Computed values

Calculations on a neutral Ti vacancy (site 1 of 2) in Ti3InS6 [R-3] (40-atom cell, from the pure elements) with r²SCAN+D3(BJ) (remark: doubtful: it relaxed to a cell whose proportions differ from the given one's by over 8%) yield a formation enthalpy of 4.60 eV.
With r²SCAN+D3(BJ)-ATM, we obtain for the neutral point defect La_{Ca} in cubic La₃CaSe₄ [Pm-3m, cubic] (32-atom cell, from the pure elements) (remark: doubtful: it includes the strain energy of another functional's geometry) a formation enthalpy of -0.16 eV.